Computed values

Y4Zr3O12 in R-3, (10-11) surface, 9.6 Å film; SevenNet-0+D3(BJ) (machine-learned potential); surface energy γ 1.6 J m-2
(10-10) hexagonal CaCu2Ge surface in P6_3/mmc, 3.6 Å film; r2SCAN+SOC (remark: doubtful: it includes the strain energy of another functional's geometry); surface energy γ 1.3 J m-2
(11-20) trigonal Mo3MnGa2C2 surface in P3m1, 7.5 Å film; HSE06 (remark: doubtful: it includes the strain energy of another functional's geometry); surface energy γ 2.1 J m-2
(100) orthorhombic distrontium cerium oxide surface in Pbam, 15.2 Å film; r2SCAN+D3(BJ) (remark: doubtful: it includes the strain energy of another functional's geometry); surface energy γ 1.4 J m-2
(001) monoclinic NiAu2Sn4 surface in C2/m, 17.3 Å film; PET-OMat-S (machine-learned potential); surface energy γ 0.7 J m-2
(110) monoclinic MgAu8Ga2 surface in C2/m, 7.7 Å film; PET-OMat-S (machine-learned potential); surface energy γ 0.8 J m-2
(100) monoclinic CoAuCu4Sn6 surface in C2/m, 12.5 Å film; HSE12 (remark: doubtful: it includes the strain energy of another functional's geometry); surface energy γ 1.0 J m-2
(110) tetragonal Y4PtIn3 surface in P4/mmm, 10.0 Å film; r2SCAN; surface energy γ 0.9 J m-2
Ti2IrSi2 in P4/mbm, (100) surface, 12.2 Å film; HSE06 (remark: doubtful: it includes the strain energy of another functional's geometry); surface energy γ 2.4 J m-2
(010) orthorhombic Sc2PtPdGa4 surface in Amm2, 4.2 Å film; r2SCAN; surface energy γ 1.5 J m-2
(001) tetragonal Sc5Sb4Te surface in I4/m, 8.7 Å film; PBEsol; surface energy γ 0.6 J m-2
(10-10) hexagonal ScTiSnN surface in P6_3mc, 13.7 Å film; LDA (remark: doubtful: it includes the strain energy of another functional's geometry); surface energy γ 2.3 J m-2
(110) tetragonal MgZr3Ti2 surface in P4/mmm, 4.3 Å film; r2SCAN; surface energy γ 1.4 J m-2
(110) cubic VIrCoAl surface in F-43m, 6.2 Å film; PBEsol; surface energy γ 2.3 J m-2
Ga3NP2 in I-4m2, (100) surface, 5.5 Å film; PBEsol+D3(BJ); surface energy γ 1.3 J m-2
(10-10) trigonal Ni3Au2CuSn6 surface in P-3m1, 10.6 Å film; r2SCAN; surface energy γ 1.0 J m-2
(010) orthorhombic ordered Cs0.2Rb0.8Br surface in Immm, 10.4 Å film; r2SCAN+D4+SOC (remark: doubtful: it includes the strain energy of another functional's geometry); surface energy γ 0.1 J m-2
(010) orthorhombic V2Ru surface in Cmcm, 12.6 Å film; SevenNet-0 (machine-learned potential); surface energy γ 2.0 J m-2
(001) monoclinic Sr2Pd2In3 surface in C2/m, 20.9 Å film; r2SCAN; surface energy γ 0.9 J m-2
(110) tetragonal Hf3RuPd2 surface in P4/mmm, 4.5 Å film; PBEsol; surface energy γ 1.7 J m-2
(110) monoclinic CaAgGa4 surface in C2/m, 15.3 Å film; LDA (remark: doubtful: it includes the strain energy of another functional's geometry); surface energy γ 0.8 J m-2
(11-20) trigonal MoZnInF6 surface in P312, 5.5 Å film; HSE06; surface energy γ 0.4 J m-2
(110) cubic ScIrBi surface in F-43m, 9.0 Å film; vdW-DF3-opt1 (remark: doubtful: it includes the strain energy of another functional's geometry); surface energy γ 1.2 J m-2
(001) tetragonal SrH4N2 surface in I4_1/amd, 8.2 Å film; r2SCAN; surface energy γ 0.4 J m-2